Calculated properties

DFT (r2SCAN) gives Y5In2Ge2 (space group Cmce) a mean imaginary part of the interband dielectric function from 800 to 2500 nm of 30.
DFT (r2SCAN) predicts that Rh$_2$SbTe$_3$ (space group Pm, No. 6) has a mean imaginary part of the interband dielectric function from 800 to 2500 nm of 11.